Simulation summary

r²SCAN gives an As dangling bond (backed by one As, one Ga and one In) with S in place of the As near the interface of Al2O3 on As-terminated In0.5Ga0.5As(001) (top interface Al$_{2}$O$_{3}$/In$_{0.5}$Ga$_{0.5}$As(001) with As termination, no. 1, 0.9 Å on the In$_{0.5}$Ga$_{0.5}$As side) (remark: one site in one model; not checked against measurements) a passivation reaction energy (negative if exothermic) exchanging atoms with orthorhombic S8 and grey As (Fermi level at mid-gap of In0.5Ga0.5As) of -0.89 eV.